Q: What does r2SCAN+D3(BJ)-ATM give for RbSr2O6At (R-3)?
A: The static dielectric constant is 9.1.

Q: What does r2SCAN+D3(BJ) give for tetragonal KGaSiS4 (I-4, no. 82)?
A: The static dielectric constant is 7.1.